Calculated properties

With r²SCAN, we obtain for HfZr2N3 [P-3m1] a λep of 0.86, a percentage of the electron-phonon coupling constant λ from the three lowest branches of 26 %, a superconducting critical temperature Tc of 13 K, a Tc^aniso of 14 K, a critical temperature Tc estimated with McMillan's equation of 14 K and a superconducting transition temperature from the Allen–Dynes formula of 15 K.
Calculations on CaTeO3 [P21] with HSE yield a high-frequency relative permittivity of 3.14, an index of refraction of 1.77, a birefringence Δn of 0.070, a below-gap reflectance of 0.077 and an electronic polarisability of 8.54 Å³ per formula unit.
With r2SCAN with spin–orbit coupling, we obtain for p-type transport in Ba5Cd2Sb4O2 [C2/m] (remark: The undoped crystal's own electrons and holes change the coefficient by 10 μV/K or more up to 10¹⁸ per cm³ at 300 K, up to 10²⁰ at 600 K and up to 10²⁰ at 900 K, and the second set's often at heavier doping and lower temperature too. Those values, of which some even have their sign reversed, hang on the gap, and on giving electrons and holes the same relaxation time. r2SCAN usually makes a gap too narrow. HSE06 gives these bands a gap of 0.37 eV) a S (900 K, doping 1e+18 cm⁻³) of -88 μV/K, a S (900 K, doping 1e+19 cm⁻³) of -65 μV/K, a S (900 K, doping 1e+20 cm⁻³) of 102 μV/K and a S (900 K, doping 1e+21 cm⁻³) of 79 μV/K.
Calculations on p-type transport in CsB3H8 (cesium octahydridotriborate) [Cmcm] with r2SCAN with spin–orbit coupling yield a maximum PF/τ at room temperature of 27 ×10¹⁰ W/(m K² s), a maximum PF/τ at 600 K of 29 ×10¹⁰ W/(m K² s) and a maximum PF/τ at 900 K of 28 ×10¹⁰ W/(m K² s).